Simulation summary

We ran RPBE on C at the Σ17 (530)[001] STGB in bcc W (Γ = 1/0.88 atoms/nm²) (remark: the same calculation in r2SCAN missed its lab check) and found that its segregation energy from an interstitial site in bulk W (negative if bound) (most stable site) is -2.51 eV.